The reaction Mg-O-H* + Ti(OMe)4 → Mg-O-Ti(OMe)3* + MeOH (next cycle's ligand exchange; following O-H* + MgCp2 → O-Mg(C5H5)* + CpH and then O-Mg(C5H5)* + H2O → O-Mg(OH)* + CpH; the grafted Mg is bonded to two O and one OH of the surface) on (101) face of α-cristobalite (SiO2) bearing 4.9 single silanols (≡Si–OH) per square nanometre (in-plane supercell area of 1.63 nm²) was studied in HSE06-D3(BJ)//r2SCAN+rVV10 (remark: the starting surface has a lower form), where its computed energy gap of the unreacted thin slab including surface states equals 6.67 eV, its pre-reaction HOMO level of the slab relative to E_vac equals -8.13 eV, its vacuum-referenced LUMO level of the slab prior to the reaction equals -1.46 eV, its computed E_gap (thin slab, incl. surface states, TS) equals 5.20 eV, its computed gap between the highest occupied and lowest unoccupied levels of the reacted thin slab (surface states included, any gaseous product removed) equals 5.90 eV and its energy of the slab's highest occupied state with respect to vacuum after reaction and desorption of any gaseous byproduct equals -7.48 eV.